Calculations on H<sub>2</sub>O* dissociation into OH* + H* on the Ru(10-15) surface at an acac coverage of 1.8 nm⁻² (1.69 nm² cell, acac: acetylacetonate) with RPBE//rev-vdW-DF2 (remark: the barrier may be far too high, as the path may not begin at the reactant's lowest pose) yield a transition-state energy relative to the adsorbed reactant of 1.08 eV and an E<sub>TS</sub> − E(separately adsorbed products) of 1.65 eV.

With optB88-vdW//rev-vdW-DF2, we obtain for the reaction Mo(CH2CHCH2)Cp(CO)2* → Mo(CH2CHCH2)Cp(CO)* + CO* on Mo(110) precovered with 1.7 (Cp) per nm² (cell cross-section 1.75 nm^2) (remark: the same calculation in rev-vdW-DF2 missed its lab check on clean surfaces' barriers; an adsorbed state may be short-lived) a transition-state energy relative to the adsorbed reactant of 0.43 eV.